DFT results

Within optB86b-vdW, a bilayer of α-In2Se3-type Ga2Se3 (fourfold side up) on α-In2Se3-type Ga2Se3 (fourfold side down) sliding from AbBcA BaCcB to AbBcA CbAaC stacking (stacking sequence read from the bottom up, capital letters denote anions) (remark: not checked against measurements; sensitive to the choice of valence shells; a change to the β form may be easier than sliding) is found to have an E_barrier for interlayer sliding of 18.26 meV per unit cell and an E_barrier/A for interlayer sliding of 1.460 meV/Å^2. a freestanding (111)-oriented Hf0.5Zr0.5O2 thin film 5 cation layers thick, cut from the ferroelectric orthorhombic Pca2_1 phase (spontaneous polarization along c, Hf/Zr/Hf/Zr plane sequence, top and bottom surfaces each with 4 H2O added per 45 Å²) was studied in LDA on r2SCAN+rVV10 geometries (remark: not checked against measurements; some molecules are loosely bound and turn easily; sensitive to the arrangement of H), where its vacuum level on the side the polarization points toward minus that on the opposite side equals -1.25 eV. Within DFT-HSE06, wurtzite AlN with Zn on 4.17% of the cation sites and Hf on 4.17% of the cation sites (stress-free, one quasi-random Al44Zn2Hf2N48 cell) (remark: not checked against measurements) is found to have a unit-cell edge length a of 3.133 angstrom and a c-axis length of 4.991 angstrom. The reaction Mo(CO)6 → Mo(CO)5* + CO at a full inhibitor layer of acetylacetone (enol) (bound by Hacac + NH2* → C5H7O2* + NH3; 3.4 per nm²), less one molecule per cell, on a-Si3N4 with 4.3 NH2/nm² and 4.3 NH/nm² (1.16 nm² surface unit cell) was studied in ωB97M-V//r2SCAN+rVV10 (remark: not checked against measurements; its edge-sharing tetrahedra may be unusually reactive; one patch of a glass that a learned potential made; the slab has a lower form), where its energy change of reaction from isolated reactants to adsorbed products equals 0.76 eV and its energy of the separated products relative to the separated reactants equals 0.90 eV. An O atom (bonded to 3 Ga; 3.44 Å from the defect) at interstitial H (charge -1; as a hydroxyl; nearest metals Ga at 2.6 Å, Ga at 2.6 Å, Ga at 2.7 Å, Ga at 2.8 Å and Ga at 2.8 Å) in amorphous In-Ga oxide (In:Ga = 1:5) was studied in DFT-r2SCAN (remark: not checked against measurements; a learned potential made the glass; metals trap two of the electrons, and in HSE06 such forms are almost never as stable as charge +1; includes a lasting rearrangement of the glass; without the cell's charged background, about 0.2 eV higher per unit of positive charge; with the core hole its sign may differ), where its O 1s XPS binding energy shift (initial-state approximation) referenced to the mean of all O sites in the defect-free film equals 0.29 eV and its O 1s binding energy shift in the initial-state approximation, relative to the same atom without the defect equals -0.36 eV. Within ωB97X-D3(BJ), the pre-reactive complex for the protonolysis reaction NiCl2 + CH3OH → Ni(CH3O)Cl + HCl in the gas phase (triplet state) is found to have an entropy change from the isolated reactants at 298 K and 1 bar of -124.9 J/(mol K), a sum of Hirshfeld charges on the atoms of the first reactant of -0.23 e and a sum of atomic spin populations over the first reactant of 1.94. Within CCSD(T)//PBE0-D3(BJ), the gas-phase reaction Zr(nPr)Cl3 → ZrHCl3 + propene (remark: not checked against measurements; the saddle lies below the separated products) is found to have a single-step enthalpy barrier at 298 K of 107.5 kJ mol⁻¹. Within ωB97M-V//ωB97X-D3(BJ), the gas-phase dissociative electron attachment e⁻ + AlH2Et → AlHEt + H⁻ (remark: not checked against measurements) is found to have a thermochemical threshold E_th(0 K) of 2.89 eV. Within DLPNO-CCSD(T)/CBS//B3LYP-D4 plus ωB97M-V/SMD solvation with no outer waters, the complexation reaction [Ge(OH)4] + C2H5NO2 ⇌ [Ge(C2H4NO2)(OH)3] + H2O in aqueous medium (ligand, in any protonation state: acetohydroxamate) (remark: not checked against measurements, and ωB97M-V/SMD's mean absolute error on binding constants is 8.1 log units) is found to have a base-10 logarithm of the equilibrium constant at 25 °C of 1.6. Within HSE06 on r2SCAN+rVV10 geometries, polar orthorhombic (Pca21) Hf0.5Zr0.5O2 with Sc on 6.25% of the cation sites and compensating vacancies on 1.56% of the O sites ((001) film at -1% biaxial strain, one quasi-random Hf15Zr15Sc2O63 cell, lowest unconstrained path found for polarization reversal in 32 formula units) is found to have a calculated band gap E_g (at the transition state) of 5.27 eV. an O vacancy with added N near the interface of amorphous Al2O3 on amorphous In3GaZn2O8 (2.6 Å into the amorphous In3GaZn2O8 from interface 1) was studied in DFT-HSE06 (remark: one site in one model), where its total spin magnetization in charge state 0 equals 1 μ_B, its shortest interatomic distance from the N atom to a bonded neighbour, Zn, charge state 0 equals 2.085 angstrom, its IAO-based partial atomic charge on N at total charge 0 equals -0.85 e and its largest Hirshfeld atomic magnetic moment, on N, in charge state 0 equals 0.62 μ_B. Within r2SCAN on HSE06 geometries, a nickel atom occupying a hafnium lattice site in monoclinic HfO2 (charge +2, spin 1, about C1 symmetry, nucleus: Ni with 6 O at 1.84 to 2.01 Å, part of the defect, 1.94 Å from the atom with the most spin) (remark: transition-metal guests' couplings missed their lab check; a lower, rearranged state exists; much of the isotropic part may be the PAW potential's error; the orbital term is left out, and may be large) is found to have an A_iso(⁶¹Ni) of 8.56 MHz. the process H2O + SiCl(OH)3 → HCl + Si(OH)4 in the aqueous phase (1 molar in pure water, molecules treated as undissociated, explicit solvent omitted) was studied in r2SCAN-D4/SMD//B3LYP-D4 (remark: checked against only a few measurements), where its ΔG at 25 °C equals -9.4 kJ mol⁻¹. the reaction AlH(CH3)2Cl* + ScCl2* → Al(CH3)2Cl* + ScHCl2* on Al/Sc-terminated Al3Sc(111) was studied in optB88-vdW//rev-vdW-DF2 (remark: the same calculation in rev-vdW-DF2 missed its lab check; the barrier may be too low, as DFT didn't follow the whole path; a lower minimum lies just before the saddle; the top lies below the separated reactants or products), where its activation energy relative to the separately adsorbed reactants equals -0.11 eV. the aqueous-phase reaction of F⁻ with SiH(SiH3)2-SiH3 (Si cluster model) that breaks the Si-Si bond (with 3 extra water molecules treated explicitly, 1 mol L⁻¹ etchant, direct pathway involving no adduct) was studied in PBE0-D3(BJ)/SMD//B3LYP-D4 (remark: this method missed its lab check; the change with temperature is unreliable), where its log10 of the per-bond transition state theory rate in s⁻¹ at 80 °C in 1 M etchant equals -7.6. NEt3 adsorbed on amorphous SiO2 with 4.1 OH per nm² (molecular adsorption, coverage 0.69 nm⁻²) was studied in r2SCAN+rVV10 (remark: one small patch, and a learned potential made the glass; the surface is metastable, as it has a lower form; at best metastable, as a reacted form is lower in r2SCAN+rVV10), where its shortest H-bond distance r(H···N), surface O-H donor equals 1.54 angstrom, its largest change in C–N bond distance upon adsorption equals 0.017 angstrom and its largest change in C–H bond distance upon adsorption equals -0.014 angstrom. Within LAK on r2SCAN geometries, an O atom (bonded to 2 In and 1 Ga; 2.66 Å from the defect) at an O vacancy (charge +2; the missing O was bonded to 1 In and 2 Ga; nearest metals In at 2.2 Å, Ga at 2.7 Å, Ga at 2.8 Å, In at 3.3 Å and Ga at 3.5 Å) in amorphous In-Ga-Zn-O (In:Ga:Zn = 1:4:1) (remark: such values missed their lab check; a learned potential made the glass) is found to have a ¹⁷O quadrupole coupling C_Q (eQV_zz/h) of 3.82 MHz. Within PBE0-D3(BJ)//ωB97X-D3(BJ), the gas-phase dissociation AlF(NH2) → AlF + NH2 (remark: not checked against measurements) is found to have a bond dissociation energy (BDE) at 0 K of 2.39 eV. Within r2SCAN ΔSCF, an In atom (with a share of the trapped electrons; neighbours O at 2.18, 2.19, 2.30, 2.30 and 2.32 Å; nearest metal Ga at 3.15 Å; 3.68 Å from the defect) at interstitial H (charge -1; as a hydroxyl; nearest metals Ga at 2.4 Å, In at 2.5 Å, In at 2.8 Å, In at 3.2 Å and Zn at 3.3 Å) in amorphous InGaZnO4 (cooled at 3 K/ps) (remark: not checked against measurements; a learned potential made the glass; it may ionize in a larger cell; metals trap two of the electrons, and in HSE06 such forms are almost never as stable as charge +1; includes a lasting rearrangement of the glass; without the cell's charged background, about 0.2 eV higher per unit of positive charge) is found to have a ΔBE(In 3d) relative to the In mean in the defect-free film of -1.22 eV. Within ωB97M-V/C-PCM//B3LYP-D4, H3PO4-assisted hydrolysis of the Si-O bond in SiF3-OB(OH)2 (a borosilicate glass cluster model) in aqueous solution (3 extra explicit H2O, [etchant] = 1 M, associative pathway) (remark: this method missed its lab check) is found to have a free energy of the product complex with respect to the isolated reactants at 25 °C of 9.3 kJ mol⁻¹. The etch step (*Si)2(*SiCl)SiCl → the surface without it + SiCl2(g) (SiCl2 leaving, with its neighbour's Cl; biaxially strained by -2%) on Si(100)-(2×1), with one Cl on each dimer atom (1.14 nm² cell) was studied in RPBE//r2SCAN+rVV10 (remark: r2SCAN+rVV10 missed its lab check on desorption; for the first to leave a perfect terrace), where its reaction energy ΔE with the products at infinite separation equals 3.50 eV. Within DFT-HSE06, oxygen vacancy near the a-HfO2/a-InGaZnO4 interface (3-coordinated site (all Hf) in amorphous HfO2, 1.8 Å away from interface 1) (remark: one site in one model; a charge may be bound only by the small cell) is found to have a total spin magnetization in charge state 0 of 0.00 μ_B and a smallest Hf-Hf interatomic distance across the vacant site (charge state 0) of 3.25 angstrom. gaseous WCpH2⁻ (triplet, anion of: (cyclopentadienyl)dihydridotungsten) was studied in PBE0-D3(BJ)//ωB97X-D3(BJ), where its quintet-state electronic energy with respect to the triplet state equals 0.13 eV. Within rev-vdW-DF2 on r2SCAN+rVV10 geometries, Sc adatom on a free-standing graphene sheet with a C monovacancy edged by 3 N dopants, one on each rim site (remark: not checked against measurements; the saddle is unconfirmed; an electronic state is unsure; leaving the opening costs more) is found to have a ΔE‡ for passage through the sheet, relative to the landing site of 2.31 eV.